Within LAK on r2SCAN geometries, an In atom (bonded to 5 O; 3.86 Å from the defect) at interstitial H (charge -1; as a hydroxyl; nearest metals Ga at 2.3 Å, Zn at 2.4 Å, In at 2.6 Å, Zn at 2.9 Å and In at 3.0 Å) in InGaZnO$_{4}$ (amorphous, low density, 4.75 g/cm³) (remark: such values missed their lab check, which had only other elements; a learned potential made the glass; metals trap two of the electrons, and in HSE06 such forms are almost never as stable as charge +1; the sign means little, as η is near 1) is found to have a C_Q (e²qQ/h) of ¹¹⁵In of 190 MHz.